DFT results

HSE06 on r²SCAN+rVV10 geometries predicts that polar orthorhombic Hf0.5Zr0.5O2 (space group 29) with cation-site Lu at 6.25% and compensating O vacancies on 1.56% of the O sublattice ((111) film at -2% biaxial strain, one quasi-random Hf15Zr15Lu2O63 cell, uniform polarization reversal with the polar and spacer layers swapping roles) has a theoretical E_g (at the transition state) of 5.24 eV. r2SCAN predicts that tetragonal (P42/nmc) ZrO2 with S on 1.56% of the anion sites (stress-free, Zr32O63S cell) (remark: not checked against measurements; the tetragonal cell has distorted in this method) has a theoretical E_g (counting any defect levels) of 3.84 eV. r²SCAN+rVV10 gives polar orthorhombic HfO2 (space group 29) with cation-site Y at 6.25% and compensating O vacancies on 1.56% of the O sublattice (clamped to the polar phase's (001) plane at -2% biaxial strain, in its own lowest orientation, one quasi-random Hf30Y2O63 cell) (remark: not checked against measurements) a theoretical E_g (counting any defect levels) of 3.86 eV. DD-PBE0 on r²SCAN+rVV10 geometries gives anatase TiO2 with 1 B for Ti and 1 F for O in 16 formula units (lowest arrangement found, stress-free, space group P1) (remark: not checked against measurements) a theoretical E_g of 3.66 eV. HSE06 on r²SCAN+rVV10 geometries gives (La,Y):HfO2, tetragonal P42/nmc, 3.12% La plus 3.12% Y cation-site substitution with compensating vacancies on 1.56% of O sites (stress-free, one quasi-random Hf30LaYO63 cell) (remark: not checked against measurements; the tetragonal cell is distorted, and is tetragonal only on average) a theoretical E_g (counting any defect levels) of 5.90 eV. HSE06 on r²SCAN+rVV10 geometries predicts that rs-Al0.67Sc0.33N with 8.33 cation% Ca and 8.33 cation% Hf (stress-free, one quasi-random Al24Sc16Hf4Ca4N48 cell) (remark: this method missed its lab check) has a theoretical E_g (counting any defect levels) of 1.46 eV. r²SCAN+rVV10 gives the layered Ruddlesden-Popper perovskite Ba4Hf3O10 ((001) film at 0% biaxial strain, space group I4/mmm) (remark: not checked against measurements) a theoretical E_g of 4.17 eV. r2SCAN gives zinc blende ZnO co-doped with 25% Na and 25% Al on the cation sites (stress-free, one quasi-random Zn24Na12Al12O48 cell) (remark: the same calculation in HSE06 missed its lab check) a theoretical E_g (counting any defect levels) of 1.14 eV.